r2SCAN+rVV10 gives monoclinic Gd6Cs2N2Te7 [C2/m] a ratio of bulk to shear moduli (K/G) of 2.12, a longitudinal wave speed cL of 3.02 km/s, a transverse speed of sound of 1.63 km/s, a mean sound velocity vm of 1.82 km/s, a Debye temperature TD of 168 K and a minimum lattice contribution to the thermal conductivity of 0.34 W/(m·K). r2SCAN+rVV10 predicts that Fr2KCu2Cl6 [C2/m] has a modulus of the Cu atomic spin moment with SO coupling of 0.34 Bohr magnetons and a total spin moment (SOC included) of 1.00 μB per formula unit.